{"formula": "Au2V3", "sg": "#139", "case": "(1 1 0) face, 4.3 Å film", "xc": "LDA", "remark": "doubtful: it includes the strain energy of another functional's geometry", "surface energy per unit area [J m⁻²]": 2.2}
{"formula": "ZrS2", "sg": "P63mc", "case": "Hf substituting for Zr, 1 in 8", "experiment": "undoped ZrS2 (P-3m1): band gap = 1.82 eV", "xc": "rVV10", "calculated maximum bandgap in the neighbourhood of the Fermi energy [eV]": 0.900, "calculated E_LUMO − E_HOMO [eV]": 0.900}
{"formula": "HgCd2S3", "sg": "#44", "xc": "optB88-vdW", "V/N [Å3/atom]": 26}
{"formula": "CdAg2P2S6", "case": "neutral antisite P on the Ag sublattice (P_Ag) in a sheet, 33-atom cell", "xc": "HISS", "remark": "doubtful", "VBM depth below vacuum [eV]": 6.2}
{"formula": "GaHf4AsN2", "sg": "#187", "case": "(11-20) face, 4.9 Å film", "xc": "r²SCAN", "average nearest-neighbor distance ⟨dNN⟩ [Å]": 2.287, "slab thickness between the outermost nuclei [Å]": 4.217, "min. internuclear distance [Å]": 2.100}
{"formula": "Hf2GaC", "sg": "P63/mmc", "case": "In substituting for Ga, 1 in 8", "xc": "HSE06", "substitutional energy [eV]": 0.3}
{"formula": "Cu2AgPS4", "sg": "#121", "case": "Mn at the Cu position (Mn_Cu), 1 in 8", "xc": "MACE-MPA-0+D3(BJ) (machine-learned potential)", "substitutional energy [eV]": -0.2}
{"formula": "Ca3YZr2N6", "sg": "C2/m", "xc": "HSE06", "remark": "doubtful: it includes the strain energy of another functional's geometry", "formation energy per atom [eV/atom]": -1.4}
{"formula": "AgCoY2", "sg": "#123", "case": "Ni at the Co position (Ni_Co), 1 in 8", "xc": "BEEF-vdW", "remark": "doubtful: it includes the strain energy of another functional's geometry", "substitutional energy [eV]": -0.3}
{"formula": "monoclinic Pt3Si", "case": "(1 1 0) face, 9.1 Å film", "xc": "HISS", "electron work function [eV]": 5.5}
{"formula": "Al8C2S7O", "sg": "#8", "xc": "HSE06", "remark": "doubtful: the cell and its end members may not have kept one structure", "ΔH_mix relative to Al4CO4 (Cmc21) and Al4CS4 (Cmc21) [meV atom⁻¹]": 79.81}
{"formula": "SnGe2", "sg": "#141", "case": "(0 0 1) face, 13.5 Å film, hydrogen-capped", "xc": "r²SCAN", "film thickness t between the outermost non-hydrogen atom centers [Å]": 11.99, "closest contact distance among atoms other than hydrogen [Å]": 2.512}
{"formula": "Cr2WMoC4", "sg": "Pmm2", "case": "Co substituting for Cr (site 2 of 2), 1 in 8", "xc": "HSE06", "electronic density of states near the Fermi level (within about 0.4 eV) [states/eV per atom]": 0.218}
{"formula": "Cd2PbSTe2", "sg": "#156", "case": "Zn at the Cd position (Zn_Cd) (next to 4 Te), 1 in 8", "xc": "PET-OMat-S (machine-learned potential)", "substitutional energy [eV]": 0.1}
{"formula": "FeRbCsH4", "sg": "#119", "xc": "MACE-MPA-0 (machine-learned potential)", "polycrystalline transverse sound velocity [km s⁻¹]": 1.369, "Debye temperature from elastic wave velocities [K]": 160.5}
{"formula": "Zr2Hf2Mg3SrSb8", "sg": "#12", "xc": "GGA-PBEsol", "remark": "doubtful", "electronic density of states near the Fermi level (within about 0.4 eV) [states/eV per atom]": 0.378}
{"formula": "TaTi7Si7Ge", "sg": "Pm", "xc": "MVS", "electronic density of states near the Fermi level (within about 0.4 eV) [states/eV per atom]": 0.542}
{"formula": "Cd2OS", "sg": "Cmc21", "case": "neutral Cd vacancy (4-fold site), 32-atom cell, from the pure elements", "xc": "PBEsol+D3(BJ)", "remark": "doubtful: it includes the strain energy of another functional's geometry", "defect formation enthalpy ΔHf [eV]": 4.1}
{"formula": "Co2Ag3Cu", "sg": "P3m1", "case": "(11-20) surface, 8.1 Å film", "xc": "GGA-PBEsol", "net magnetization [μB/atom]": 0.6}
{"formula": "Cd2Sr3P4", "sg": "#12", "case": "(0 1 0) face, 4.3 Å film", "xc": "PET-OMat-S+D3(BJ) (machine-learned potential)", "surface energy per unit area [J m⁻²]": 0.9}
{"formula": "barium titanate (BaTiO3)", "sg": "#15", "case": "(0 0 1) face, 5.9 Å film", "xc": "HSE06", "average nearest-neighbor distance ⟨dNN⟩ [Å]": 1.933, "slab thickness between the outermost nuclei [Å]": 5.340, "min. internuclear distance [Å]": 1.706}
{"formula": "Hf3Fe2In", "sg": "P4/mmm", "case": "neutral Hf-on-Fe antisite, 24-atom cell", "xc": "GGA-PBEsol", "average outward movement of the atoms coordinating the defect site [Å]": 0.112, "largest displacement of a host atom [Å]": 0.160}
{"formula": "In2AgNi3", "sg": "#187", "case": "Si at the In position (Si_In) (6-fold site), 1 in 12", "xc": "BEEF-vdW", "electronic density of states near the Fermi level (within about 0.4 eV) [states/eV per atom]": 0.693}
{"formula": "langasite-type Ba3Ga3Si2NbO14", "case": "H at the O position (H_O) (site 1 of 3), 7.14% H", "xc": "HSE06", "remark": "doubtful: the cells may be in different spin or electronic states, so their differences needn't come from the stated change", "calculated maximum bandgap in the neighbourhood of the Fermi energy [eV]": 4.750}